Compound; Space group; System; Method; Remark; Result
Br4CdI2InTl; C2, no. 5; -; DD-PBE0+SOC; -; calculated smallest direct gap 3.414 eV
Al4AsB2Sb5; P3m1, no. 156; +6.75% shear strain between [0001] and [1-100]; M06-HF; -; calculated smallest direct gap 4.734 eV
Mo2O6TiV; R3, no. 146; +3.6% biaxial strain in the (0001) plane; r2SCAN; doubtful: the cells may be in different spin or electronic states, so their differences needn't come from the stated change; net moment 0.52 μB per atom
AlO4W; Cmmm, no. 65; -; PBEsol; without LO-TO splitting; top optical phonon 869 cm⁻¹